DFT results

amorphous Ge<sub>0.11</sub>Te<sub>0.23</sub>Se<sub>0.66</sub> by r2SCAN meta-GGA (remark: a learned potential made the glass) => zero-frequency dielectric constant 15.4
amorphous Hf51Al31Y18 oxide by r2SCAN meta-GGA (remark: a learned potential made the glass) => zero-frequency dielectric constant 16.1
amorphous La57Sr43 oxide by r2SCAN+rVV10 (remark: a learned potential made the glass) => mass density (ρ) 5.331 g/cc, Young's modulus (Y) 60.3 GPa, mean coordination of the cations 5.62, average bond length d<sub>avg</sub> 2.457 Å, formation energy -3.33 eV per atom
amorphous Zn<sub>0.56</sub>Ga<sub>0.26</sub>Sn<sub>0.18</sub>O<sub>1.31</sub> by r2SCAN meta-GGA (remark: a learned potential made the glass) => zero-frequency dielectric constant 13.6